{"compound": "reaction NbH2(Cp)* → NbH(Cp)* + H* on Si-terminated NbSi2(10-12)", "method": "rev-vdW-DF2", "remark": "this method missed its lab check; the surface itself rearranges", "activation barrier from the adsorbed reactant [eV]": 0.25}
{"compound": "HfSiO4", "space_group": "I41/amd", "system": "Al on Si's site, charge +1, spin 1, about C2 symmetry, nucleus: O with 1 Si at 1.63 Å and 2 Hf at 2.13 to 2.27 Å, 2.77 Å from the atom with the most spin, mean of 2 alike", "method": "HSE06", "remark": "a lower, rearranged state exists", "isotropic ¹⁷O hyperfine coupling a [MHz]": -1.99, "axial ¹⁷O hyperfine coupling b (A∥ = a + 2b) [MHz]": -2.53, "quadrupole coupling eQVzz/h of ¹⁷O [MHz]": -2.57, "field-gradient asymmetry η": 0.82, "net spin on the atom (in its Voronoi cell) [electrons]": 0.026, "net s spin on the atom (in its PAW sphere) [electrons]": 0.001}
{"compound": "gaseous SiCl2(NEt2)", "system": "name: dichloro(diethylamido)silicon", "method": "binary-encounter-Bethe (BEB) theory on Hartree-Fock orbitals with an ωB97M-V threshold", "remark": "not checked against measurements", "peak total electron-impact ionization cross section [Å²]": 21.2, "electron energy at the peak of the ionization cross section [eV]": 74}
{"compound": "gaseous SnF(OH)2", "system": "name: fluorodihydroxotin", "method": "ωB97M-V without VV10//ωB97X-D3(BJ)", "dipole moment [D]": 2.35}